Relaxed structures from a DFT study of interstitial In near the interface of amorphous SiO2 on amorphous InGaZnO4 (model 2)

They can include metastable forms and reference structures, such as a clean host or a free molecule. Learned potentials proposed many of the starting structures, and made any amorphous part.

A periodic cell (Ga20In21O150Si35Zn20, charge +2, net moment 1 μB), relaxed in r2SCAN:
246
Lattice="11 0 0 0 11 0 0 0 26.7144" pbc="T T T"
O 4.72 3.111 -0.003
In 8.299 5.756 0.024
O 1.279 6.989 0.044
In 10.947 9.137 0.045
O 3.477 9.146 0.079
Zn 8.963 1.181 0.243
O 6.957 1.435 0.217
Zn 10.669 3.484 0.558
O 7.195 3.952 0.575
O 6.616 6.895 0.679
O 6.802 9.468 0.892
Zn 5.855 0.116 0.965
O 9.715 10.6 1.015
Ga 2.507 10.567 1.117
Zn 2.74 7.673 1.23
O 9.806 7.867 1.274
Zn 2.327 2.608 1.685
O 3.948 6.312 1.734
Zn 10.992 6.388 1.695
O 4.198 0.065 1.811
O 9.528 2.432 1.799
O 1.481 9.171 1.829
O 0.987 4.168 1.891
O 9.134 5.403 2.007
O 1.588 0.902 2.154
In 8.529 9.248 2.255
Zn 10.529 0.773 2.475
In 7.924 3.514 2.61
In 5.75 6.708 2.586
O 1.359 6.792 3.037
O 3.405 3.345 3.054
In 2.848 5.327 3.232
O 6.624 2.094 3.434
O 7.483 7.711 3.397
Ga 4.543 10.262 3.47
O 6.84 5.155 3.623
O 8.945 10.849 3.57
In 0.151 3.634 3.714
Ga 8.656 6.134 3.725
Ga 1.607 8.555 3.657
O 3.539 8.743 3.741
O 6.347 10.226 3.773
Zn 4.79 2.402 3.958
Zn 1.915 0.825 4.249
O 0.184 1.686 4.301
O 9.266 4.164 4.33
Ga 7.37 0.697 4.421
O 3.848 0.635 4.514
O 4.479 6.258 4.453
O 9.865 7.012 4.739
O 0.95 10.012 4.656
O 1.557 4.649 5.106
Zn 6.937 8.691 5.092
Zn 10.124 0.092 5.172
Ga 5.844 5.191 5.291
Ga 3.765 7.689 5.51
O 4.632 3.669 5.617
O 1.867 7.786 5.59
O 8.661 1.378 5.681
O 5.082 8.973 6.007
Ga 2.793 3.62 6.127
In 0.287 6.388 6.075
O 8.307 9.629 6.117
O 6.194 0.966 6.212
O 6.696 6.744 6.157
In 9.123 3.282 6.282
O 2.385 1.81 6.38
O 7.172 4.228 6.36
Ga 1.179 9.494 6.506
In 4.348 10.993 6.502
Zn 6.009 2.788 6.943
O 0.032 10.964 6.972
O 9.674 5.239 7.095
O 4.031 6.639 7.141
Zn 7.894 0.378 7.244
Ga 7.888 5.832 7.261
O 2.759 9.87 7.38
Ga 0.913 1.474 7.497
Zn 5.629 7.741 7.54
O 10.963 8.342 7.475
Ga 9.159 8.85 7.506
O 10.675 2.83 7.696
O 2.677 4.042 7.916
O 1.105 6.146 8.23
O 8.363 7.403 8.315
O 7.845 2.087 8.406
Ga 2.963 5.857 8.392
Zn 0.065 4.536 8.524
O 4.566 0.574 8.576
Zn 3.448 2.329 8.733
O 5.262 3.29 8.75
O 8.517 10.136 8.763
O 7.339 5.261 9.006
O 1.768 1.424 9.174
O 5.528 8.691 9.152
Ga 0.737 7.834 9.259
In 3.657 9.687 9.3
In 6.146 1.576 9.669
Ga 5.728 4.814 9.738
O 2.653 7.728 9.68
Ga 8.868 2.812 9.791
Ga 8.806 6.26 9.838
Zn 10.025 10.554 9.918
O 3.939 5.468 9.991
O 0.705 9.632 9.999
O 9.715 4.481 10.103
In 7.234 9.089 10.222
O 10.381 7.199 10.336
O 10.027 1.48 10.426
Ga 0.823 1.904 10.652
O 4.405 1.972 11.049
O 7.587 2.466 11.134
O 6.404 10.933 11.073
O 1.274 3.589 11.221
O 7.872 7.231 11.166
Ga 3.476 6.941 11.261
O 3.613 10.196 11.398
O 5.981 4.876 11.529
O 8.889 9.839 11.512
In 3.385 3.721 11.643
Zn 10.729 4.641 11.909
In 1.53 9.923 11.883
Ga 4.841 0.45 12.005
O 5.024 7.679 12.096
In 8.144 0.723 12.209
O 1.116 0.946 12.203
In 9.634 7.978 12.333
O 2.346 8.023 12.449
O 2.803 5.578 12.476
Zn 6.467 3.458 12.766
In 6.684 6.442 12.753
O 10.562 6.215 12.958
O 6.457 1.617 13.421
O 4.524 3.528 13.39
Zn 1.308 6.648 13.399
In 4.01 8.931 13.444
O 0.104 9.156 13.458
O 10.104 3.473 13.584
O 7.807 4.773 13.632
O 5.186 10.632 13.773
O 9.4 0.743 13.869
In 0.421 1.897 13.886
O 8.059 7.717 13.869
O 2.418 10.221 14.049
In 3.704 5.092 14.336
O 5.396 6.373 14.521
Si 8.95 4.118 14.577
Si 5.66 0.945 14.684
O 2.054 2.897 14.663
Si 1.043 9.699 14.676
O 2.227 6.321 15.234
O 0.27 0 15.319
O 4.315 1.541 15.338
Si 9.608 10.971 15.279
O 8.113 2.985 15.419
Si 8.084 8.17 15.419
O 8.92 9.548 15.452
O 3.946 8.211 15.647
Si 3.128 2.521 15.799
O 9.706 4.969 15.76
O 6.701 0.829 15.924
Si 5.324 7.284 15.856
O 6.523 8.342 15.917
O 1.267 8.645 15.873
O 3.842 3.999 16.234
Si 2.457 7.611 16.19
O 9.229 0.885 16.529
Si 7.905 1.796 16.483
O 8.706 7.188 16.517
O 2.398 1.954 17.093
Si 9.278 5.795 17.096
O 5.071 6.241 17.058
Si 4.575 4.754 17.513
O 2.629 7.447 17.756
O 8.154 4.981 17.926
O 7.775 2.327 17.99
O 5.809 3.871 17.952
O 10.451 6.152 18.15
O 0.436 0.745 18.331
Si 1.725 1.733 18.53
Si 7.306 3.762 18.554
O 3.52 4.843 18.697
O 1.248 3.131 19.182
Si 2.529 7.853 19.333
O 9.789 9.698 19.304
O 2.834 1.014 19.472
Si 10.71 0.021 19.59
O 2.967 9.38 19.561
Si 10.767 6.497 19.719
O 1.03 7.501 19.773
O 7.324 3.776 20.157
Si 3.699 5.353 20.239
O 3.525 6.951 20.21
O 9.772 1.086 20.384
Si 2.534 10.707 20.39
O 0.057 5.086 20.478
O 9.605 7.354 20.47
Si 1.147 3.885 20.617
O 0.939 10.619 20.586
Si 9.216 8.92 20.654
O 5.171 5.096 20.765
O 7.626 8.984 21.001
O 2.558 4.568 21.052
Si 6.45 4.36 21.397
O 0.856 2.741 21.721
Si 9.291 0.536 21.839
O 3.236 10.88 21.814
O 7.673 0.476 21.932
O 9.772 9.932 21.86
O 7.302 5.434 22.215
Si 7.136 9.952 22.238
O 5.884 3.146 22.297
O 5.542 9.822 22.276
O 9.942 1.467 22.984
Si 4.331 10.633 22.962
Si 0.377 2.212 23.165
O 8.779 7.381 23.344
O 9.596 4.984 23.369
Si 8.22 5.854 23.477
O 4.94 1.009 23.555
Si 5.33 2.564 23.677
O 7.742 9.673 23.725
O 1.315 1.178 24.017
O 3.954 3.297 24.2
O 0.441 3.466 24.175
O 3.679 9.795 24.177
O 0.915 5.991 24.353
Si 8.816 8.635 24.369
Si 10.742 4.876 24.476
O 6.465 2.819 24.815
O 10.245 9.174 24.826
O 7.489 5.594 24.864
O 3.168 7.297 24.927
Si 3.931 8.681 25.315
O 5.533 8.432 25.417
Si 2.029 6.291 25.486
Si 1.14 1.248 25.637
Si 3.446 3.45 25.721
O 8.117 8.118 25.774
O 2.74 4.878 25.949
O 10.169 4.894 26.021
O 10.722 1.827 26.161
O 2.343 2.303 26.244
O 1.444 10.795 26.282
Si 6.338 2.885 26.429
Si 6.688 8.261 26.514

A periodic cell (Ga20In21O150Si35Zn20, charge +3), relaxed in HSE06:
246
Lattice="11 0 0 0 11 0 0 0 26.7144" pbc="T T T"
O 1.304 6.955 0.044
O 3.498 9.167 0.033
In 10.918 9.189 0.041
Zn 8.935 1.2 0.203
O 6.92 1.405 0.203
Zn 10.67 3.486 0.546
O 7.17 3.91 0.576
O 6.639 6.861 0.675
Zn 5.823 0.046 0.888
O 6.806 9.424 0.892
O 9.686 10.634 1.007
Ga 2.517 10.567 1.087
Zn 2.771 7.688 1.173
O 9.882 7.958 1.36
Zn 2.352 2.635 1.665
Zn 0.018 6.417 1.658
O 4.199 0.043 1.811
O 9.499 2.444 1.767
O 3.983 6.365 1.764
O 1.534 9.168 1.824
O 0.985 4.152 1.882
O 9.12 5.44 1.969
O 1.593 0.918 2.111
In 8.537 9.286 2.256
Zn 10.506 0.819 2.445
In 7.942 3.537 2.609
In 5.791 6.723 2.583
O 3.4 3.382 3.067
O 1.371 6.779 3.056
In 2.893 5.369 3.237
O 7.491 7.749 3.398
O 6.641 2.157 3.484
Ga 4.548 10.287 3.483
O 6.879 5.189 3.631
Ga 1.631 8.548 3.64
O 8.948 10.881 3.579
In 0.222 3.654 3.72
Ga 8.68 6.175 3.683
O 3.549 8.771 3.785
O 6.346 10.271 3.797
Zn 4.789 2.437 3.978
Zn 1.913 0.76 4.125
O 0.238 1.711 4.302
O 9.327 4.163 4.289
Ga 7.378 0.736 4.427
O 3.827 0.657 4.521
O 4.503 6.284 4.466
O 0.962 9.998 4.637
O 9.866 7.002 4.754
O 1.577 4.66 5.129
Zn 6.94 8.734 5.095
Zn 10.143 0.139 5.167
Ga 5.875 5.216 5.291
Ga 3.778 7.719 5.52
O 4.662 3.717 5.635
O 1.87 7.797 5.607
O 8.662 1.404 5.702
O 5.092 9.008 6.027
In 0.295 6.418 6.077
O 8.304 9.65 6.15
O 6.183 0.994 6.233
In 9.166 3.314 6.222
Ga 2.832 3.683 6.159
O 6.698 6.744 6.181
O 7.217 4.233 6.358
In 4.343 0.032 6.511
Ga 1.197 9.508 6.495
O 2.532 1.87 6.55
O 0.088 0.001 6.936
Zn 6.054 2.813 6.972
O 9.686 5.253 7.077
O 4.017 6.704 7.164
Zn 7.89 0.392 7.256
Ga 7.9 5.831 7.265
O 2.772 9.889 7.388
Ga 0.947 1.498 7.499
Zn 5.638 7.764 7.542
O 10.966 8.388 7.487
Ga 9.156 8.855 7.522
O 10.716 2.862 7.615
O 2.691 4.13 7.932
O 1.084 6.181 8.239
O 8.382 7.391 8.31
Ga 2.954 5.93 8.419
O 7.801 2.062 8.466
Zn 0.043 4.553 8.5
O 4.581 0.563 8.601
Zn 3.428 2.341 8.637
O 5.253 3.29 8.778
O 8.511 10.118 8.792
O 7.312 5.287 9.011
O 1.764 1.459 9.191
O 5.539 8.689 9.176
Ga 0.71 7.851 9.268
In 3.678 9.681 9.289
In 6.105 1.587 9.713
O 2.638 7.742 9.694
Ga 8.841 2.798 9.827
Ga 5.712 4.82 9.758
Ga 8.785 6.268 9.845
O 3.953 5.51 10.002
O 0.665 9.625 10.044
Zn 9.994 10.563 9.968
O 9.693 4.47 10.096
In 7.225 9.101 10.244
O 10.352 7.208 10.339
O 10.046 1.497 10.388
Ga 0.827 1.895 10.672
O 4.396 1.978 11.11
O 6.371 10.93 11.089
O 7.585 2.428 11.172
O 7.854 7.242 11.172
O 1.283 3.562 11.277
Ga 3.482 6.943 11.279
O 3.586 10.194 11.365
O 5.996 4.869 11.542
O 8.841 9.842 11.546
In 3.361 3.699 11.71
Zn 10.711 4.616 11.924
In 1.534 9.907 11.893
Ga 4.802 0.427 12.01
O 5.019 7.683 12.129
O 1.07 0.918 12.215
In 8.077 0.697 12.266
In 9.618 7.969 12.341
O 2.82 5.574 12.492
O 2.355 8.018 12.46
Zn 6.454 3.454 12.803
In 6.682 6.433 12.763
O 10.571 6.217 12.929
O 6.433 1.601 13.443
O 4.516 3.544 13.423
Zn 1.308 6.642 13.412
O 0.102 9.131 13.448
In 3.998 8.911 13.475
O 10.094 3.443 13.593
O 7.805 4.754 13.648
O 5.139 10.635 13.766
O 9.372 0.716 13.875
In 0.401 1.869 13.902
O 8.053 7.699 13.869
O 2.4 10.206 14.033
In 3.717 5.11 14.363
O 5.4 6.376 14.527
Si 8.94 4.085 14.59
Si 5.631 0.932 14.698
O 2.035 2.856 14.653
Si 1.029 9.686 14.667
O 2.235 6.333 15.229
O 4.296 1.538 15.345
Si 9.589 10.945 15.283
O 0.251 10.989 15.297
O 8.107 2.945 15.416
Si 8.087 8.14 15.425
O 8.927 9.513 15.443
O 3.954 8.208 15.64
Si 3.104 2.514 15.802
O 9.702 4.931 15.765
O 6.678 0.8 15.925
Si 5.328 7.274 15.869
O 6.532 8.32 15.929
O 1.273 8.644 15.866
O 3.808 3.996 16.236
Si 2.462 7.616 16.194
O 9.203 0.847 16.533
Si 7.884 1.764 16.487
O 8.714 7.151 16.503
O 5.05 6.224 17.05
O 2.375 1.951 17.09
Si 9.274 5.761 17.099
Si 4.558 4.739 17.517
O 2.641 7.449 17.75
O 5.798 3.856 17.925
O 8.14 4.952 17.91
O 7.748 2.302 17.985
O 10.44 6.122 18.151
O 0.431 0.742 18.331
Si 1.719 1.724 18.534
Si 7.287 3.741 18.542
O 3.521 4.836 18.707
O 1.255 3.121 19.19
Si 2.532 7.843 19.331
O 9.796 9.691 19.293
O 2.838 0.998 19.453
Si 10.713 0.012 19.588
O 2.967 9.368 19.551
Si 10.768 6.482 19.713
O 1.033 7.479 19.748
O 7.301 3.763 20.139
Si 3.695 5.348 20.249
O 3.524 6.944 20.21
O 9.774 1.074 20.378
Si 2.539 10.696 20.375
O 0.058 5.077 20.474
O 9.617 7.35 20.459
Si 1.147 3.881 20.619
Si 9.226 8.912 20.639
O 0.946 10.613 20.574
O 5.162 5.088 20.776
O 7.639 8.972 20.982
O 2.552 4.567 21.056
Si 6.448 4.353 21.386
O 0.851 2.744 21.724
Si 9.296 0.522 21.83
O 9.777 9.922 21.846
O 3.248 10.869 21.793
O 7.682 0.457 21.929
O 7.315 5.43 22.18
O 5.558 9.809 22.244
Si 7.151 9.933 22.22
O 5.901 3.141 22.295
Si 4.351 10.617 22.928
O 9.942 1.454 22.975
Si 0.367 2.207 23.157
O 8.79 7.363 23.341
O 9.589 4.971 23.363
Si 8.217 5.844 23.449
O 4.952 0.991 23.53
Si 5.335 2.544 23.659
O 7.742 9.644 23.713
O 1.305 1.176 24.011
O 3.713 9.768 24.14
O 3.955 3.269 24.178
O 0.424 3.454 24.175
O 0.91 5.976 24.352
Si 8.818 8.616 24.361
Si 10.733 4.867 24.466
O 6.452 2.799 24.813
O 7.461 5.58 24.821
O 10.236 9.166 24.831
O 3.168 7.288 24.918
Si 3.95 8.665 25.282
O 5.545 8.393 25.42
Si 2.035 6.275 25.469
Si 1.131 1.252 25.625
Si 3.443 3.434 25.689
O 8.136 8.09 25.775
O 2.758 4.867 25.921
O 10.15 4.891 26.007
O 10.719 1.826 26.157
O 2.336 2.302 26.228
O 1.429 10.798 26.276
Si 6.31 2.852 26.421
Si 6.706 8.222 26.506
O 4.699 3.092 26.7
In 8.252 5.672 26.687

A periodic cell (Ga20In21O150Si35Zn20, charge +2, net moment 1 μB), relaxed in HSE06:
246
Lattice="11 0 0 0 11 0 0 0 26.7144" pbc="T T T"
O 1.3 6.958 0.032
O 3.483 9.146 0.041
In 10.93 9.17 0.048
Zn 8.934 1.178 0.205
O 6.917 1.395 0.185
Zn 10.655 3.473 0.55
O 7.166 3.905 0.567
O 6.638 6.862 0.672
Zn 5.834 0.052 0.919
O 6.813 9.427 0.89
O 9.695 10.616 1.004
Ga 2.512 10.561 1.091
Zn 2.753 7.669 1.2
O 9.864 7.928 1.335
O 9.476 2.422 1.748
Zn 2.331 2.632 1.675
Zn 0.008 6.399 1.671
O 4.196 0.031 1.806
O 3.987 6.347 1.756
O 1.51 9.168 1.817
O 0.961 4.141 1.883
O 9.115 5.419 1.964
O 1.59 0.911 2.107
In 8.543 9.268 2.261
Zn 10.5 0.813 2.453
In 7.933 3.519 2.61
In 5.787 6.72 2.586
O 3.412 3.379 3.043
O 1.397 6.783 3.015
In 2.902 5.36 3.247
O 7.494 7.733 3.396
O 6.629 2.131 3.459
Ga 4.541 10.276 3.484
O 6.87 5.176 3.625
Ga 1.62 8.544 3.643
O 8.94 10.87 3.571
In 0.217 3.662 3.743
Ga 8.674 6.151 3.687
O 3.54 8.761 3.765
O 6.341 10.255 3.782
Zn 4.783 2.426 3.976
Zn 1.905 0.765 4.142
O 0.219 1.703 4.278
O 9.306 4.154 4.286
Ga 7.364 0.722 4.428
O 3.824 0.651 4.513
O 4.504 6.285 4.463
O 0.95 10 4.631
O 9.904 6.985 4.7
O 1.59 4.663 5.113
Zn 6.935 8.722 5.097
Zn 10.128 0.127 5.168
Ga 5.87 5.211 5.291
Ga 3.769 7.716 5.519
O 4.655 3.708 5.622
O 1.863 7.795 5.586
O 8.654 1.399 5.69
O 5.084 9.003 6.014
In 0.286 6.42 6.087
O 8.308 9.644 6.134
O 6.18 0.986 6.214
In 9.147 3.308 6.233
Ga 2.827 3.67 6.158
O 6.697 6.746 6.173
O 7.202 4.233 6.357
In 4.334 0.03 6.51
O 2.501 1.858 6.511
Ga 1.188 9.509 6.491
O 0.075 10.999 6.934
Zn 6.04 2.806 6.971
O 9.673 5.257 7.069
O 4.009 6.694 7.156
Zn 7.885 0.393 7.253
Ga 7.888 5.833 7.271
O 2.765 9.878 7.376
Ga 0.938 1.498 7.496
Zn 5.626 7.762 7.542
O 10.96 8.378 7.473
Ga 9.152 8.86 7.522
O 10.712 2.866 7.607
O 2.692 4.116 7.929
O 1.081 6.175 8.232
O 8.376 7.398 8.31
O 7.806 2.073 8.45
Ga 2.951 5.92 8.419
Zn 0.032 4.553 8.506
O 4.569 0.566 8.593
Zn 3.428 2.342 8.665
O 5.255 3.291 8.773
O 8.507 10.127 8.782
O 7.308 5.292 9.011
O 1.756 1.458 9.187
O 5.529 8.692 9.171
Ga 0.71 7.848 9.266
In 3.665 9.681 9.289
In 6.11 1.581 9.705
O 2.634 7.732 9.692
Ga 8.836 2.805 9.822
Ga 5.709 4.819 9.758
Ga 8.781 6.273 9.847
O 3.944 5.501 10.006
O 0.67 9.628 10.027
Zn 9.994 10.566 9.96
O 9.687 4.479 10.096
In 7.221 9.105 10.24
O 10.354 7.209 10.34
O 10.036 1.498 10.389
Ga 0.818 1.901 10.669
O 4.401 1.978 11.098
O 6.374 10.93 11.097
O 7.581 2.435 11.169
O 7.854 7.247 11.178
O 1.262 3.567 11.284
Ga 3.474 6.945 11.279
O 3.583 10.187 11.381
O 6.001 4.879 11.542
O 8.853 9.846 11.543
In 3.355 3.708 11.68
Zn 10.697 4.628 11.921
In 1.519 9.91 11.887
Ga 4.798 0.431 12.005
O 5.009 7.676 12.141
O 1.069 0.921 12.213
In 8.089 0.703 12.261
In 9.618 7.977 12.339
O 2.808 5.579 12.49
O 2.343 8.025 12.461
Zn 6.446 3.454 12.787
In 6.682 6.439 12.765
O 10.559 6.222 12.94
O 4.501 3.54 13.408
Zn 1.301 6.643 13.404
O 6.461 1.618 13.464
In 3.992 8.931 13.461
O 0.098 9.142 13.463
O 10.086 3.453 13.604
O 7.793 4.758 13.665
O 5.145 10.65 13.773
O 9.377 0.724 13.889
In 0.401 1.881 13.892
O 8.052 7.705 13.881
O 2.401 10.214 14.05
In 3.716 5.113 14.345
O 5.405 6.367 14.542
Si 8.934 4.092 14.597
Si 5.641 0.944 14.7
O 2.026 2.862 14.676
Si 1.03 9.691 14.676
O 2.232 6.327 15.233
Si 9.594 10.95 15.293
O 0.253 10.988 15.321
O 4.307 1.554 15.352
O 8.112 2.957 15.443
Si 8.082 8.15 15.431
O 8.922 9.521 15.461
O 3.952 8.207 15.647
Si 3.112 2.523 15.804
O 9.698 4.945 15.77
O 6.676 0.807 15.941
Si 5.325 7.278 15.871
O 6.527 8.328 15.939
O 1.273 8.644 15.874
O 3.815 4.008 16.236
Si 2.461 7.613 16.189
O 9.203 0.848 16.548
Si 7.886 1.766 16.497
O 8.703 7.163 16.521
O 2.406 1.957 17.107
Si 9.272 5.772 17.102
O 5.056 6.237 17.067
Si 4.563 4.749 17.513
O 2.633 7.442 17.75
O 5.803 3.865 17.927
O 8.15 4.958 17.928
O 7.75 2.304 17.999
O 10.444 6.132 18.151
O 0.445 0.746 18.333
Si 1.732 1.73 18.538
Si 7.29 3.746 18.545
O 3.529 4.835 18.71
O 1.258 3.125 19.191
Si 2.531 7.844 19.325
O 9.8 9.694 19.29
O 2.841 1.004 19.472
O 2.966 9.37 19.544
Si 10.719 0.015 19.583
Si 10.77 6.487 19.712
O 1.034 7.484 19.757
O 7.298 3.767 20.144
Si 3.697 5.353 20.248
O 3.524 6.949 20.209
O 9.777 1.076 20.372
Si 2.539 10.693 20.378
O 0.059 5.08 20.473
O 9.618 7.354 20.458
Si 1.149 3.885 20.619
Si 9.228 8.916 20.634
O 0.946 10.61 20.575
O 5.162 5.099 20.785
O 7.64 8.976 20.978
O 2.553 4.574 21.056
Si 6.445 4.355 21.39
O 0.853 2.745 21.721
Si 9.297 0.526 21.823
O 9.778 9.926 21.84
O 3.248 10.85 21.798
O 7.682 0.46 21.919
O 7.313 5.428 22.188
O 5.562 9.807 22.249
Si 7.154 9.935 22.219
O 5.891 3.139 22.29
Si 4.351 10.61 22.935
O 9.94 1.459 22.966
Si 0.369 2.207 23.155
O 8.785 7.366 23.337
O 9.593 4.975 23.359
O 4.948 0.99 23.523
Si 8.22 5.844 23.454
Si 5.329 2.544 23.657
O 7.753 9.652 23.707
O 1.303 1.172 24.004
O 3.715 9.766 24.149
O 3.949 3.268 24.172
O 0.425 3.455 24.168
O 0.912 5.973 24.345
Si 8.821 8.616 24.363
Si 10.734 4.867 24.467
O 6.451 2.799 24.803
O 7.47 5.579 24.827
O 10.242 9.156 24.831
O 3.171 7.283 24.904
Si 3.946 8.657 25.292
O 5.543 8.395 25.422
Si 2.036 6.275 25.466
Si 1.13 1.246 25.622
Si 3.439 3.431 25.687
O 8.129 8.094 25.767
O 2.759 4.867 25.914
O 10.149 4.883 26.003
O 10.714 1.818 26.143
O 2.33 2.301 26.218
O 1.437 10.794 26.266
Si 6.31 2.846 26.414
Si 6.705 8.225 26.509
O 4.699 3.084 26.687
In 8.255 5.673 26.7

A periodic cell (Ga20In20O150Si35Zn20), relaxed in r2SCAN:
245
Lattice="11 0 0 0 11 0 0 0 26.7144" pbc="T T T"
In 8.328 5.834 0.086
In 10.973 9.107 0.109
O 3.455 9.161 0.075
O 6.965 1.493 0.187
Zn 9.015 1.23 0.253
O 7.22 3.989 0.547
Zn 10.7 3.607 0.641
O 6.588 6.943 0.715
O 6.77 9.521 0.923
Zn 5.873 0.208 0.987
O 9.723 10.625 1.036
Ga 2.525 10.586 1.126
Zn 2.655 7.633 1.227
O 9.722 7.912 1.352
Zn 2.354 2.608 1.742
O 3.924 6.309 1.716
O 4.22 0.079 1.825
O 9.532 2.471 1.801
O 1.465 9.222 1.852
O 1.024 4.125 2.036
O 9.048 5.402 2.078
O 1.632 0.91 2.194
In 8.458 9.313 2.306
Zn 10.682 6.648 2.396
Zn 10.561 0.801 2.475
In 7.886 3.487 2.598
In 5.697 6.714 2.609
O 3.533 3.379 2.997
O 1.476 6.884 2.974
In 2.818 5.295 3.214
O 6.603 2.065 3.427
O 7.452 7.683 3.462
Ga 4.571 10.299 3.49
O 6.744 5.115 3.645
O 8.944 10.888 3.601
Ga 1.662 8.63 3.683
In 0.081 3.665 3.824
Ga 8.493 6.027 3.845
O 3.569 8.78 3.753
O 6.376 10.232 3.78
Zn 4.79 2.413 4.036
Zn 1.929 0.894 4.334
O 0.159 1.688 4.269
O 9.15 4.097 4.382
O 4.429 6.269 4.442
O 10.067 6.781 4.434
Ga 7.377 0.722 4.472
O 3.876 0.643 4.558
O 0.962 10.058 4.68
Zn 6.885 8.701 5.13
Zn 10.14 0.147 5.198
O 1.545 4.669 5.156
Ga 5.75 5.186 5.331
Ga 3.734 7.706 5.516
O 1.825 7.803 5.577
O 8.678 1.403 5.725
O 4.567 3.679 5.671
O 5.066 8.982 6.025
O 6.655 6.736 6.13
O 8.315 9.604 6.099
O 6.208 0.984 6.207
In 0.253 6.361 6.159
O 2.317 1.861 6.28
Ga 2.759 3.666 6.275
In 9.085 3.302 6.433
O 7.091 4.217 6.375
Ga 1.148 9.502 6.525
In 4.362 0.001 6.56
Zn 5.957 2.787 7.01
O 9.551 5.321 6.996
O 0.037 10.991 7
O 3.997 6.633 7.08
Zn 7.904 0.387 7.266
Ga 7.776 5.809 7.302
O 10.902 8.333 7.44
O 2.743 9.861 7.369
Ga 0.96 1.493 7.509
Ga 9.093 8.832 7.538
Zn 5.593 7.697 7.562
O 10.79 2.923 7.665
O 2.692 4.1 8.066
O 1.087 6.138 8.203
O 8.257 7.408 8.323
O 7.898 2.126 8.381
Ga 2.998 5.996 8.477
O 4.648 0.478 8.595
O 5.287 3.25 8.797
Zn 0.533 4.336 8.843
O 8.459 10.131 8.762
O 7.217 5.269 9.027
O 1.879 1.38 9.131
Zn 3.518 2.428 9.246
O 5.492 8.651 9.151
Ga 0.707 7.802 9.256
In 3.631 9.643 9.297
In 6.212 1.51 9.708
O 2.59 7.705 9.652
Ga 8.931 2.768 9.815
Ga 8.743 6.189 9.808
Ga 5.682 4.716 9.901
O 4.204 5.804 9.892
Zn 10.005 10.524 9.89
O 0.672 9.595 9.993
O 9.575 4.486 10.096
O 10.131 1.425 10.284
O 10.314 7.168 10.263
In 7.173 9.018 10.259
Ga 0.898 1.922 10.582
O 1.049 3.725 10.667
O 4.527 2.002 10.999
O 7.711 2.277 11.143
O 6.387 10.835 11.083
O 7.835 7.162 11.151
Ga 3.587 6.836 11.387
O 3.541 10.171 11.354
O 8.898 9.745 11.47
O 5.978 4.675 11.691
Zn 10.787 4.67 11.78
Ga 4.75 0.474 11.901
In 1.491 9.876 11.892
O 1.236 0.985 12.111
O 5.094 7.714 12.239
In 8.196 0.506 12.314
In 9.659 7.856 12.272
O 2.912 5.398 12.415
O 2.407 7.97 12.473
Zn 6.785 3.239 12.761
In 6.7 6.313 12.76
O 10.722 6.195 12.879
O 10.991 9.162 13.313
Zn 1.507 6.397 13.405
O 8.021 4.698 13.52
In 3.992 9.081 13.469
O 6.965 1.413 13.614
O 10.404 3.595 13.585
O 4.998 10.964 13.664
In 0.548 1.904 13.804
O 8.145 7.519 13.813
O 9.762 0.724 13.916
O 5.12 2.853 13.93
In 3.805 4.439 13.947
O 2.208 10.172 14.115
O 5.394 5.893 14.434
O 2.266 2.791 14.54
Si 9.192 4.215 14.523
Si 5.561 1.379 14.64
Si 0.883 9.43 14.653
O 8.447 9.706 15.078
O 2.394 5.824 15.196
Si 7.985 8.172 15.272
Si 9.539 10.873 15.305
O 8.566 3.036 15.434
O 3.892 7.923 15.408
O 1.198 8.063 15.441
O 4.155 1.188 15.618
Si 5.241 6.955 15.628
O 9.751 5.252 15.679
O 6.4 8.066 15.656
O 0.028 10.347 15.682
Si 3.112 2.346 15.872
O 6.51 1.46 16.032
Si 2.457 7.217 15.981
O 3.898 3.768 16.248
O 9.031 0.749 16.534
Si 7.969 1.967 16.471
O 8.774 7.481 16.497
O 2.038 2.023 17.008
Si 9.253 6.017 17.022
O 4.995 6.112 16.977
Si 4.576 4.613 17.454
O 2.53 7.394 17.575
O 8.048 5.237 17.785
O 8.05 2.584 17.975
O 5.858 3.857 18.003
O 10.382 6.246 18.16
O 0.271 0.785 18.356
Si 1.566 1.76 18.507
Si 7.384 3.943 18.509
O 3.526 4.722 18.658
Si 2.502 7.84 19.137
O 1.162 3.151 19.217
O 2.729 1.012 19.371
O 2.927 9.378 19.38
O 9.68 9.727 19.372
Si 10.633 0.028 19.623
Si 10.751 6.555 19.715
O 1.029 7.536 19.702
O 3.523 6.952 20.003
O 7.412 4.017 20.127
Si 3.696 5.359 20.144
Si 2.497 10.671 20.268
O 9.769 1.109 20.476
O 0.041 5.146 20.478
O 9.629 7.394 20.546
O 0.91 10.563 20.53
Si 1.124 3.941 20.626
O 5.156 5.175 20.744
Si 9.196 8.941 20.741
O 2.547 4.63 21.01
O 7.614 8.991 21.113
Si 6.466 4.487 21.365
O 3.233 10.809 21.691
O 0.844 2.818 21.761
Si 9.297 0.56 21.925
O 9.773 9.956 21.939
O 7.677 0.506 22.014
O 5.916 3.244 22.251
O 7.257 5.552 22.264
O 5.537 9.871 22.33
Si 7.127 9.988 22.322
Si 4.283 10.696 22.909
O 9.956 1.504 23.055
Si 0.382 2.278 23.205
O 4.832 1.133 23.404
O 9.558 5.02 23.404
O 8.786 7.433 23.414
Si 8.198 5.913 23.528
Si 5.307 2.658 23.614
O 7.728 9.72 23.81
O 1.341 1.26 24.048
O 3.961 3.421 24.177
O 0.433 3.535 24.205
O 3.675 9.913 24.187
O 0.89 6.059 24.297
Si 8.812 8.684 24.444
Si 10.726 4.942 24.497
O 6.449 2.831 24.766
O 3.194 7.382 24.808
O 7.482 5.651 24.923
O 10.233 9.23 24.9
Si 3.921 8.757 25.299
Si 2.02 6.424 25.4
O 5.528 8.505 25.428
Si 1.174 1.335 25.676
Si 3.45 3.576 25.705
O 8.104 8.158 25.838
O 2.724 5.004 25.907
O 10.178 4.963 26.046
O 10.764 1.924 26.21
O 2.371 2.412 26.25
O 1.473 10.879 26.306
Si 6.349 2.947 26.385
O 1.281 7.207 26.608
Si 6.657 8.308 26.55
O 4.742 3.232 26.67
